We ran r2SCAN+rVV10 with HSE06 band edges on Im-3m Nb(110) on R-3c NdAlO3(11-20), fit 3 (remark: this method failed a lab check: a barrier's change between two metals on one substrate; 4f levels left out) and found that its ΦBn is 1.49 eV and its ΦBp is 4.18 eV.

When Cu alloyed with Cd (T = 550 K) is calculated with DFT-r2SCAN, the ΔG_seg at grain boundaries is -0.513 eV, the grain boundary segregation energy for the lowest-energy site is -0.812 eV and the volume increase per atom of solute in solid solution is 8.48 Å^3.

We ran r2SCAN+rVV10 on orthorhombic CsS(011) with a rock-salt LiI(100) overlayer and found that its separation work is 0.160 J m-2, its minimum atom–atom distance between film and substrate is 3.88 Å and its interfacial dipole energy is 0.149 eV.

We ran r2SCAN+rVV10 with HSE06 band edges on the rhombohedral MgB9N(0001)/cubic RbF(100) interface and found that its Ev(MgB9N) - Ev(RbF) is 4.98 eV and its Ec(MgB9N) - Ec(RbF) is -0.406 eV.

When tetragonal CsAgO(110) with a cubic Cu3TaSe4(110) overlayer is calculated with r2SCAN+rVV10, the separation work is 0.696 J m-2, the minimum atom–atom distance between film and substrate is 1.89 Å and the interfacial dipole energy is 2.06 eV.

We ran r2SCAN+rVV10 with HSE06 band edges on monolayer WSSe (S side down) on Pt(100) (remark: this method failed a lab check: a barrier's change between two contacts, against spectra) and found that its ΦBn is 0.889 eV and its ΦBp is 1.04 eV.

We ran r2SCAN+rVV10 on Imm2 Cu2GeTe3(010) on P-6m2 InSe(0001), fit 2 (remark: this method failed a lab check: work of separation) and found that its separation work is 0.218 J m-2.

When Im-3m Mo(100) on Fm-3m NdS(100) is calculated with r2SCAN+rVV10, the separation work is 2.17 J m-2, the minimum atom–atom distance between film and substrate is 2.47 Å and the ΔΦ (Mo relative to NdS) is 1.60 eV.

When P-62m Pd2Si(0001) on Pmc21 AlInN2(010) [wurtzite (10-10)] is calculated with r2SCAN+rVV10 (remark: this method failed a lab check: work of separation), the separation work is 2.74 J m-2.

We ran r2SCAN+rVV10 on cubic Ag3PO4(100) with a cubic ThN(100) overlayer (remark: this method failed a lab check: work of separation) and found that its separation work is 3.56 J m-2.

We ran r2SCAN+rVV10 on rhombohedral LaCuO2(01-12) with a tetragonal InGaP2(100) [zincblende (110)] overlayer, fit 2 and found that its separation work is 0.695 J m-2, its minimum atom–atom distance between film and substrate is 2.17 Å and its interfacial dipole energy is 1.07 eV.

When Fm-3m Au(111) on Fm-3m PoO2(111) is calculated with r2SCAN+rVV10 with HSE06 band edges (remark: this method failed a lab check: a barrier's change between two metals on one substrate), the ΦBp is 1.89 eV.

We ran r2SCAN+rVV10 on cubic HfB12(110) with a fcc Pd(110) overlayer and found that its separation work is 4.39 J m-2, its minimum atom–atom distance between film and substrate is 2.03 Å and its ΔΦ (Pd relative to HfB12) is -0.105 eV.

We ran r2SCAN+rVV10 on tetragonal La2O2Te(103) with a cubic TiN(100) overlayer (remark: this method failed a lab check: work of separation) and found that its separation work is 0.938 J m-2.

We ran r2SCAN+rVV10 on rhombohedral BaTiF6(11-20) with a cubic HoTe(100) overlayer (remark: this method failed a lab check: work of separation) and found that its separation work is 0.734 J m-2.

We ran DFT-r2SCAN on N2ScTa (space group P6_3/mmc, no. 194) and found that its bulk elastic modulus is 293 GPa.

When tetragonal BaTiO3(210) with a hexagonal La10Si8O3(10-10) overlayer is calculated with r2SCAN+rVV10, the minimum atom–atom distance between film and substrate is 1.72 Å and the interfacial dipole energy is -0.171 eV.

We ran r2SCAN+rVV10 on tetragonal HfO2(001) with a bcc Ta(100) overlayer and found that its minimum atom–atom distance between film and substrate is 2.01 Å and its interfacial dipole energy is -0.268 eV.

We ran r2SCAN+rVV10 with HSE06 band edges on P-3m1 Ag2F(10-10) on Pnma CaZrO3(010) (remark: this method failed a lab check: a barrier's change between two metals on one substrate) and found that its ΦBn is 3.62 eV and its ΦBp is 2.01 eV.

We ran r2SCAN+rVV10 on rhombohedral BaTiO3(11-20) with a cubic InP(110) overlayer and found that its separation work is 1.12 J m-2, its minimum atom–atom distance between film and substrate is 2.22 Å and its interfacial dipole energy is 1.63 eV.

When tetragonal CrO2(100) with an orthorhombic Cu2SnTe3(010) overlayer is calculated with r2SCAN+rVV10, the separation work is 0.722 J m-2, the minimum atom–atom distance between film and substrate is 1.92 Å and the ΔΦ (Cu2SnTe3 relative to CrO2) is -1.87 eV.

We ran r2SCAN+rVV10 with HSE06 band edges on CaO(001) with a Ba(110) overlayer and found that its ΦBn is 1.38 eV.

When P-31c Ti6O(10-10) on P63mc GaN(10-10) is calculated with r2SCAN+rVV10, the minimum atom–atom distance between film and substrate is 1.93 Å and the interfacial dipole energy is -0.588 eV.

When Im-3m Ta(110) on F-43m AlSb(110) is calculated with r2SCAN+rVV10 (remark: this method failed a lab check: work of separation), the separation work is 2.50 J m-2.